Calculations on an O atom (bonded to 1 In, 1 Ga and 1 Zn; 2.96 Å from the defect) at an O vacancy holding one H (charge -1; as H on metal; the missing O was bonded to 2 Ga and 1 Zn; nearest metals Zn at 1.5 Å, Ga at 1.7 Å, Ga at 2.1 Å, In at 3.3 Å and In at 3.8 Å) in low-density a-InGaZnO4 model with ρ = 5.24 g·cm⁻³ with LAK on r2SCAN geometries (remark: such values missed their lab check; a learned potential made the glass; metals trap two of the electrons, and in HSE06 such forms are almost never as stable as charge +1) yield a ¹⁷O quadrupole coupling C_Q (eQV_zz/h) of 4.76 MHz.